Calculated properties

[r²SCAN with HSE06 band edges] Ti₂AlN/In₂AsP(001) (remark: this method failed a lab check: a barrier's change between two contacts on one III–V crystal; this method failed a lab check: a barrier's change between two nitrides or other such compounds on Si or Ge): Ec − EF at the interface = -0.11 eV, EF − Ev at the interface = 0.86 eV
[r²SCAN with HSE06 band edges] AuAl₂/GaSb(100) (remark: this method failed a lab check: a barrier's change between two contacts on one III–V crystal; this method failed a lab check: a barrier's change between two nitrides or other such compounds on Si or Ge): Ec − EF at the interface = 0.48 eV, EF − Ev at the interface = 0.05 eV
[r²SCAN+rVV10 with HSE06 band edges] Al(111) on rhombohedral trifluoride-structured AlF₃(011̄2): Ec − EF at the interface = 2.44 eV
[r²SCAN with HSE06 band edges] Sb/GaP(100) (remark: this method failed a lab check: a barrier's change between two contacts on one III–V crystal; this method failed a lab check: a barrier's change between two nitrides or other such compounds on Si or Ge): Ec − EF at the interface = 1.35 eV, EF − Ev at the interface = 0.89 eV